First-principles data

formula, system, functional, remark, result
P substituting for Si at the Σ11 (113)[1-10] symmetric tilt grain boundary in fluorite NiSi2, "most stable site, one solute atom per 0.72 nm²", r2SCAN, -, distance between the phosphorus solute and its closest nickel neighbor 2.23 Å; distance between the phosphorus solute and its closest silicon neighbor 2.24 Å; P solute charge from Bader analysis -0.78 e; Voronoi volume VV of solute P 15.9 Å³
P substituting for Al at the coincidence interface of NiAl(110) with Ru(0001), "most stable site, one solute atom per 0.93 nm², matched at 8:15 surface cells, rotated by 30°, Ru strained by -0.2% and -2.2%", r2SCAN, "an idealized interface, with no sites tried inside the Ru", distance between the phosphorus solute and its closest nickel neighbor 2.28 Å; distance between the phosphorus solute and its closest ruthenium neighbor 2.32 Å; distance between the phosphorus solute and its closest aluminum neighbor 2.73 Å; P solute charge from Bader analysis -0.46 e; Voronoi volume VV of solute P 11.3 Å³
phosphorus substituted for silicon at the (110) twin boundary in MnP-structured NiSi, "most stable site, solute coverage of 1 atom per 0.68 nm²", r2SCAN, -, distance between the phosphorus solute and its closest nickel neighbor 2.23 Å; distance between the phosphorus solute and its closest silicon neighbor 2.58 Å; P solute charge from Bader analysis -0.42 e; Voronoi volume VV of solute P 12.3 Å³